At the PET-OMat-S (machine-learned potential) level, C5 Nb4 Si1 W2 in No. 156 (remark: without LO-TO splitting) shows a highest Γ-point phonon frequency of 680 1/cm.
According to HISS, TiMnRhSn in F-43m (remark: without LO-TO splitting) has a highest Γ-point phonon frequency of 274 1/cm.